* Ga₄CdAs₄S (R3m, #160): SCAN (remark: doubtful: it includes the strain energy of another functional's geometry) E_form -0.45 eV/atom
* BaCa3Zn4Ge4 (C2/m), -2.4% uniaxial strain along [001]: r²SCAN (remark: without LO-TO splitting) highest-frequency Γ mode without LO–TO splitting 249 cm-1
* TaVCo2Sb2 (P-4m2): r²SCAN net magnetic moment μ 0.33 μB per atom
* NiCoZr₂ (P2₁/m, #11), at 4 GPa: GGA-PBEsol (remark: without LO-TO splitting) highest-frequency Γ mode without LO–TO splitting 236 cm-1